First-principles data

r2SCAN predicts that Pb at the Σ5 (210)[001] symmetric tilt grain boundary in bcc Mo (one solute atom per 0.89 nm²) (remark: only its sign was checked against measurements) has an effect of solute on work of separation, per solute atom, Rice-Wang (positive = cohesion-enhancing, negative = embrittling), ground-state solute site on either fracture surface of -2.75 eV and an areal change in separation energy caused by the solute, for the most favorable site on either fracture surface of -0.50 J/m2.

RPBE gives fluorine at the Σ17 (410)[001] symmetric tilt boundary in face-centered cubic copper (solute coverage of one atom per 0.79 nm²) (remark: only its sign in r2SCAN was checked against measurements) an effect of solute on work of separation, per solute atom, Rice-Wang (positive = cohesion-enhancing, negative = embrittling), without solute rearrangement to other surface sites of -1.29 eV.